First-principles data

Task: estimate the r²SCAN result for Y2Pd2Cu3 (C2/m).
Answer: absorption of a small sphere in water (400 to 700 nm) 22 μm²/μm³ and absorption of a small sphere in water (700 to 1350 nm) 4.6 μm²/μm³